Computed values

When Nb2SnS6 in P-3m1 is calculated with rev-vdW-DF2 (remark: without LO-TO splitting), the top zone-centre optical mode is 376 cm^-1.